Simulation summary

## WNbSe2Te2 (space group P3m1), bismuth substitutional on niobium (BiNb), 1 out of 4
r²SCAN+rVV10 results
average DOS within approximately ±0.4 eV of the Fermi level: 0.330 states/eV per atom

## NiAs-type BiNi (space group P6_3/mmc), (10-10) slab, slab thickness = 3.6 Å
PW91 results
remark: doubtful: it includes the strain energy of another functional's geometry
surface energy per unit area: 0.56 J m⁻²

## Ga3As2Sb (space group P3m1), (11-20) slab, slab thickness = 8.3 Å
LAK results
remark: doubtful: it includes the strain energy of another functional's geometry
surface energy per unit area: 0.56 J m⁻²

## SiGeO4 (space group P2_1), (100) slab, slab thickness = 4.4 Å
r²SCAN+D3(BJ) results
calculated band gap: 4.99 eV

## Si3CGe2 (space group P3m1), neutral silicon vacancy (VSi) (next to 4 Ge), pure-element reservoirs, 24-atom supercell
LDA results
remark: doubtful: it includes the strain energy of another functional's geometry
energy of formation: 1.31 eV

## MoPt2-type VNi2, (100) slab, slab thickness = 5.0 Å
rev-vdW-DF2 results
work function Φ: 4.64 eV

## InAl4GaAs6 (space group P3m1)
HSE06 results
calculated band gap: 1.41 eV

## NaBi (space group P4/mmm), (110) slab, slab thickness = 12.2 Å
PBE results
work function Φ: 3.53 eV